Task: estimate the r²SCAN result for Pt on a lattice site in alpha-germanium (at the measured lattice, charge -2) (remark: such values missed their lab check; one k-point can split like atoms by about 0.3 eV).
Answer: initial-state Ge 2p core-level shift (CLS, binding-energy scale) from the perfect lattice for one atom in the shell 2.4 Å from the defect center, ranked 3rd of the shell's 3 site classes by decreasing value -1.05 eV, mean initial-state Ge 2p binding energy shift from the pristine crystal for 2 atoms at 2.4 Å from the defect centre, 2nd highest in value of 3 inequivalent sets there -0.94 eV, initial-state Ge 2p BE shift vs. pristine bulk (one atom at 2.4 Å from the defect center, highest-valued of 3 distinct environments there) -0.62 eV, initial-state chemical shift of the Ge 2p binding energy with respect to the defect-free host, averaged over 2 atoms located 3.8 Å from the center of the defect -0.37 eV, initial-state ΔE$_B$(Ge 2p) w.r.t. perfect crystal (avg. of 2 atoms at r = 3.9 Å from defect center, lower-valued of 2 site types at this r) -0.53 eV and average initial-state Ge 2p core-level shift (CLS, binding-energy scale) from pristine bulk for 2 atoms in the shell 3.9 Å from the defect center, higher in value of the shell's 2 environments -0.38 eV